Computed values

When tetragonal ordered TaW0.5Mo1.5 (#123) is calculated with GGA-PBEsol, the resistivity times mean free path, ρλ (in the basal plane) is 8.045 10⁻¹⁶ Ω m², the resistivity times mean free path, ρλ (along c) is 8.195 10⁻¹⁶ Ω m², the Poisson's ratio (Hill average) is 0.311, the longitudinal speed of sound in a polycrystal is 5.388 km/s, the transverse speed of sound in a polycrystal is 2.824 km/s and the elastic Debye temperature is 372.7 K.

When Y2ZrN3 (I4/mmm) is calculated with LDA, the formation energy is -2.14 eV/atom.

When monoclinic TeSe2 (#5) (biaxially strained by -2.25% in the (010) plane, cell otherwise fixed) is calculated with PET-OMAD-S+D3(BJ) (machine-learned potential) (remark: doubtful: it relaxed to a cell whose proportions differ from the given one's by over 8%), the energy relative to the unstrained cell is -5.218 meV/atom and the mean in-plane stress, positive in tension is -2.615 GPa.

When orthorhombic BeZnS2 (beryllium zinc sulfide) (#31) is calculated with r²SCAN+SOC (remark: doubtful), the hole mass (harmonic mean over directions) is 0.554 m_e.